Computed values

tetragonal ZrTiO4 (I41/a)
functional: r²SCAN
cell volume per atom: 10.8 Å³ per atom

monoclinic Au3Sb2F18 (P21/c)
functional: r2SCAN+rVV10
Au 5d electron count per atom (filled states): 8.8
DOS-weighted average of E − E_VBM over occupied Au 5d states: -2.78 eV
Sb 5s electron count per atom (filled states): 0.6
DOS-weighted average of E − E_VBM over occupied Sb 5s states: -8.44 eV
Sb 5p electron count per atom (filled states): 0.8
DOS-weighted average of E − E_VBM over occupied Sb 5p states: -5.02 eV

BiAuSe (P3m1)
functional: HSE
calculated Eg: 0.00 eV

orthorhombic Hf2ZrIn3 (Cmmm)
functional: r²SCAN
real part of the relative permittivity at 633 nm: 3.8
Im(ε) at 633 nm: 18

rhombohedral K7SrGd2B15O30 (R32)
functional: r²SCAN
average QTAIM atomic volume of K: 21.0 Å^3
average QTAIM atomic volume of Sr: 18.9 Å^3
average QTAIM atomic volume of Gd: 15.0 Å^3
average QTAIM atomic volume of B: 1.6 Å^3
average QTAIM atomic volume of O: 17.5 Å^3

ScMg2Zr4 (Cmmm)
functional: r²SCAN
normalized volume derivative of the magnetic moment, (V/M)(dM/dV): 4.07
bulk modulus of elasticity: 58.3 GPa

tetragonal Y2ZrGe2 (P4/mbm)
functional: r²SCAN
Ge 4p electron count per atom (filled states): 3.1
Ge 4p-band center vs. EF (occupied states): -2.46 eV

tetragonal ZnIn2Sn (P4/mmm)
functional: r²SCAN
unscreened Drude plasma energy: 10.30 eV
lowest of the three principal unscreened plasma energies: 9.27 eV
energy of the lowest-lying plasmon: 11.70 eV
−ε1/ε2 at 633 nm: 2.7
solar absorptivity of the opaque material: 9 %
T_lum (film thickness 10 nm): 12 %

Hf3Pd2Cu (P4/mmm)
functional: r²SCAN
position of the reflectivity dip: 400 nm
R at the reflectance dip: 23 %

Rb2CrAs2 (Ibam)
functional: HSE
calculated spin-resolved band gap (one channel): 2.95 eV

monoclinic La2Mo2Ge2C (C2/m)
functional: r²SCAN
minimum molybdenum–carbon bond distance d_min: 2.03 Å
minimum molybdenum–germanium bond distance d_min: 2.61 Å
minimum lanthanum–carbon bond distance d_min: 2.76 Å

tetragonal Ba2MgPd3Sb4 (P-4m2)
functional: r2SCAN+rVV10
avg. Bader charge (Ba): 1.28 e
avg. Bader charge (Mg): 1.55 e
avg. Bader charge (Pd): -0.67 e
avg. Bader charge (Sb): -0.53 e

VF3·3H2O (R3m)
functional: r2SCAN+U+rVV10
max. atomic-sphere spin moment ms: 1.53 μB

tetragonal MgNiZn (I4mm)
functional: r²SCAN
N_3d(EF) of Ni in states/(eV·Ni atom): 0.66
N_3d(EF) of Zn in states/(eV·Zn atom): 0.007

orthorhombic AuSc6S4 (Cmcm)
functional: r²SCAN
spectral width of the hyperbolic regime: 0.00 eV
mean imaginary part of the interband dielectric function from 800 to 2500 nm: 30

rhombohedral CaCo2Ga (R-3m)
functional: r²SCAN
normalized volume derivative of the magnetic moment, (V/M)(dM/dV): 0.65
bulk modulus of elasticity: 71.8 GPa